{"compound": "Mo₂SSe₂Te₃W", "space_group": "Cm", "method": "RS-DDH", "calculated minimum direct band gap [eV]": 1.715}
{"compound": "CsCO3", "space_group": "R-3c", "method": "PBEsol", "elastic constant C44 [GPa]": 4.73, "Poisson's ratio (Voigt–Reuss–Hill average)": 0.382, "aggregate compressional wave velocity V_P [km/s]": 2.531, "polycrystalline transverse sound velocity [km/s]": 1.107, "elastic-constant Debye temperature T_D [K]": 130.7}
{"compound": "Cl₆Cs₂IrTl", "space_group": "Fm-3m", "method": "LDA", "formation energy per atom [eV atom⁻¹]": -1.43}
{"compound": "ZrPdSi", "space_group": "F-43m", "method": "PBEsol", "formation energy per atom [eV atom⁻¹]": -0.83}